Calculated properties

Task: estimate the PBEsol+SOC result for CoO$_{6}$Sr$_{3}$ [C2/m, No. 12].
Answer: density of states within about 0.2 eV of the Fermi level 0.744 states/eV per atom, largest spin moment on one atom 1.458 μB and largest orbital moment on one atom, in size 0.046 μB

Task: estimate the AM05 result for GaMn [P2$_{1}$3, No. 198].
Answer: net magnetic moment 1.4 μB/atom